Si2H6 on Si-terminated C54 TiSi2(111) with 8.8 preadsorbed Si atoms per nm² (1.36 nm² of surface per periodic cell) was studied in rev-vdW-DF2, where its longest Si–H bond in the adsorbed species equals 1.50 Å and its length of the Si–Si bond in the adsorbed state equals 2.35 Å.